vdW-DF2 run on RhPd4Zn5 [P4/mmm], +1% uniaxial strain along [001] finished: electronic density of states near the Fermi level (within about 0.2 eV) = 0.327 states/eV per atom, energy relative to the unstrained structure = 0.281 meV atom⁻¹, uniaxial stress (tension positive) = 0.749 GPa